ZrRuC (space group P6̄2m) / r2SCAN meta-GGA / avg. Bader charge (Zr) 1.78 e / avg. Bader charge (Ru) -0.34 e / avg. Bader charge (C) -1.44 e
Ti₆CoNi₅ (space group C2/m) / r2SCAN meta-GGA / avg. Bader charge (Ti) 1.28 e / avg. Bader charge (Co) -1.19 e / avg. Bader charge (Ni) -1.30 e